| Formula | Case | Theory | Remark | Electronic reaction energy [eV] | Reaction free energy with each gas at 1 bar (200 °C) [eV] | Reaction free energy with each gas at 1 bar (300 °C) [eV] | Reaction free energy with each gas at 1 bar (400 °C) [eV] |
|---|---|---|---|---|---|---|---|
| reaction Mo(CH2CHCH2)Cp(CO)2(g) + 3/2 (CH3)2NNH2(g) → Mo(s) + 13/6 CH3CHCH2(g) + 3/2 CH3NCH2(g) + 3/2 HCN(g) + 2 CO(g) | - | r2SCAN+rVV10//rev-vdW-DF2 | this method missed its lab check, putting depositions too far uphill | 3.89 | -0.35 | -1.14 | -1.93 |
| the reaction [Al(N(CH3)2)3]2(g) + 1/2 [RhCl3]2(g) → RhAl(s) + AlCl3(g) + 6 CH3NCH2(g) + 3 H2(g) | - | RPBE//rev-vdW-DF2 | this method missed its lab check, putting depositions too far uphill | 1.24 | -6.14 | -7.44 | -8.74 |
| the reaction IrH(CO)4(g) + 4 H2O(g) → Ir(s) + 4 CO2(g) + 9/2 H2(g) | - | optB88-vdW//rev-vdW-DF2 | this method missed its lab check, putting depositions too far uphill | -0.54 | -2.71 | -3.01 | -3.33 |
| reaction Mo((CH3)3CN)2(N(CH3)2)2(g) + 2 SiH2I2(g) → MoSi2(s) + (CH3)3CNH2(g) + CH3C(CH2)CH3(g) + 2 CH3NCH2(g) + 1/2 H2(g) + 1/2 N2(g) + 4 HI(g) | - | optB88-vdW//rev-vdW-DF2 | this method missed its lab check, putting depositions too far uphill | 3.97 | -0.49 | -1.30 | -2.12 |
| reaction Rh(C2H4)2(acac)(g) + 43/2 O3(g) → Rh(s) + 7 CO2(g) + 2 CO(g) + 43/2 O2(g) + 15/2 H2O(g) | acac: acetylacetonate | RPBE//rev-vdW-DF2 | this method missed its lab check, putting depositions too far uphill | -74.28 | -84.86 | -87.11 | -89.30 |
| the reaction 1/2 [RuF5]2(g) + 5/2 HCHO(g) → Ru(s) + 5/2 CO(g) + 5 HF(g) | - | rev-vdW-DF2 | this method missed its lab check, putting depositions too far uphill | -2.44 | -5.58 | -6.21 | -6.83 |
| reaction Ni(CH2CHCH2)2(g) + SiH3CH3(g) → NiSi(s) + 7/2 C2H2(g) + 9/2 H2(g) | - | rev-vdW-DF2 | this method missed its lab check, putting depositions too far uphill | 7.00 | 2.34 | 1.55 | 0.74 |
| reaction 3 Ir(EtCp)(cod)(g) + 5 SiH2Cl2(g) → Ir3Si5(s) + 3 cyclo[C(CHCH3)CHCHCHCH](g) + 3 CHCCCH(g) + 6 C2H2(g) + 21/2 H2(g) + 10 HCl(g) | cod: 1,5-cyclooctadiene | rev-vdW-DF2 | this method missed its lab check, putting depositions too far uphill | 34.38 | 13.30 | 9.61 | 5.88 |
| reaction Ni(iPr-amd)2(g) + 2/3 Si3H8(g) → NiSi2(s) + 2 CH3CH(CH3)NC(CH3)NC(CH3)CH3(g) + 11/3 H2(g) | iPr-amd: N,N'-diisopropylacetamidinate | RPBE//rev-vdW-DF2 | this method missed its lab check, putting depositions too far uphill | -1.00 | -3.99 | -4.52 | -5.06 |
| reaction Co(Me-amd)2(g) → Co(s) + 2 CH3CN(g) + 2 HCN(g) + H2(g) + 2 CH4(g) | Me-amd: N,N'-dimethylacetamidinate | RPBE//rev-vdW-DF2 | this method missed its lab check, putting depositions too far uphill | 1.13 | -3.55 | -4.39 | -5.22 |
| reaction Ti(CH3CH(CH3)O)4(g) + 2/3 Si3H8(g) → TiSi2(s) + 4 CH3C(CH3)O(g) + 14/3 H2(g) | - | r2SCAN+rVV10//rev-vdW-DF2 | this method missed its lab check, putting depositions too far uphill | 5.69 | 0.27 | -0.69 | -1.65 |
| reaction 49/6 NiAl(s) + Ni(tmeda)Cl2(g) → 11/6 Ni5Al3(s) + 2 AlN(s) + 2 C(s) + 1/3 [AlCl3]2(g) + 4 CH4(g) | tmeda: tetramethylethylenediamine | optB88-vdW//rev-vdW-DF2 | this method missed its lab check, putting depositions too far uphill | -8.33 | -10.82 | -11.25 | -11.67 |
| the reaction Ir(cod)Cp(g) → Ir(s) + 35/4 C(s) + 17/4 CH4(g) | cod: 1,5-cyclooctadiene | rev-vdW-DF2 | this method missed its lab check, putting depositions too far uphill | -5.72 | -8.02 | -8.45 | -8.87 |
| reaction Ru(C6H6)(chd)(g) + Al(CH3)3(g) → RuAl(s) + chd(g) + 25/21 C6H6(g) + 3/14 H2(g) + 13/7 CH4(g) | chd: 1,3-cyclohexadiene | rev-vdW-DF2 | this method missed its lab check, putting depositions too far uphill | -2.91 | -4.07 | -4.30 | -4.53 |